Compound	Space group	Case	Theory	Volume [Å³ per atom]
VNb2WSe8	Pmm2	-	r²SCAN+D3(BJ)	21.4
HfMo₃Se₂Te₆	P3m1, no. 156	-	rev-vdW-DF2	25.1
ilmenite-type ZnSnO₃	-	-3% uniaxial strain along [0001]	rigid-ion Morse (force field)	11.0
ordered Zr₀.₅Ti₀.₅Co	P4/mmm, no. 123	P4/mmm order with 67% unlike pairs	DFT (PBEsol)	14.1
Ga₂Al₂NAs₃	P-4m2, no. 115	+1.5% biaxial strain in the (001) plane	DFT (PBEsol)	19.7
ZnAu₂Ga	P6₃/mmc, no. 194	at 2.5 GPa	vdW-DF3-opt2	17.2
MgHf₄TiNi₆	Imm2, no. 44	+1% biaxial strain in the (001) plane	DFT (PBEsol)	15.1
TiBi	Pm-3m, no. 221	-	DFT (PBEsol)	21.0